Simulation summary

[HSE06@PBE] 3R-molybdenum diselenide, +2% biaxial strain in the (0001) plane: computed minimum direct band gap = 1.784 eV; vs experiment: unstrained MoSe2 (P63/mmc): smallest direct gap 1.57 eV (300 K, A exciton transition energy, exciton binding not added)
[rVV10] Pb2SnI6 (P-3m1), +3% biaxial strain in the (0001) plane: volume per atom = 43.3 Å^3/atom
[PET-OMAD-S+D3(BJ) (machine-learned potential)] CsPbBr2I (Amm2), +1.5% uniaxial strain along [100]: energy relative to the unstrained structure = 1.129 meV atom⁻¹, σ (uniaxial, tension positive) = 0.575 GPa
[DFT-PBE] BiI (Pm-3m) (remark: doubtful: it includes the strain energy of another functional's geometry): relative total energy (C2/m phase taken as zero) = 567.8 meV atom⁻¹
[DFT-PBE] ZrSi2O6 (C2, no. 5), -2% uniaxial strain along [100]: conduction-band effective mass = 0.60 m_e
[DFT (r2SCAN)] Cr3Ni9O16 (P-4m2, no. 115): maximum local spin moment = 1.810 Bohr magnetons
[DFT-PBEsol] Sr2TiTaO6 (P4/mmm, no. 123): volume per atom = 12.5 Å^3/atom
[AM05] W3O8 (Cmmm, no. 65): volume per atom = 11.4 Å^3/atom
[vdW-DF-cx] Ni2GaSb (Pmn2_1, no. 31) (remark: doubtful: it includes the strain energy of another functional's geometry): formation energy from the elements = -0.20 eV atom⁻¹
[PET-MAD-S 1.6 (machine-learned potential)] Nb3AsP2 (Cm, no. 8), +3% biaxial strain in the (001) plane: energy relative to the unstrained structure = 24.26 meV atom⁻¹, mean biaxial stress (tension positive) = 7.755 GPa
[PET-OMat-S (machine-learned potential)] ordered Ge0.25Si0.75O2 (P2/m, no. 10), +1% biaxial strain in the (001) plane: volume per atom = 8.5 Å^3/atom
[WC] NaVOH3 (P-1, no. 2), on the lattice of NaNbOH3: net spin moment = 0.17 μ_B/atom